crystal; case; theory; remark; result
hafnon (hafnium silicate); Cu substitutional on Hf (Cu_Hf), charge +1, spin 2, about C1 symmetry, nucleus: Si with 4 O at 1.60 to 1.71 Å, 4.11 Å from the atom with the most spin; HSE; "a lower, rearranged state exists; the isotropic part lacks core polarization"; "Si-29 contact hyperfine constant 7.36 MHz; anisotropic part b of the silicon-29 hyperfine interaction (where A∥ = a + 2b) -0.36 MHz"
diamond cubic silicon; Sn–C defect pair (Sn_Si–Cᵢ), spin state with total moment 1 μB for defect charge +1 and 0 μB for defect charge 0; r²SCAN; this method missed its lab check; "transition level ε(0/+1) measured from the VBM 0.13 eV; transition level ε(0/+1) measured down from the CBM 0.64 eV"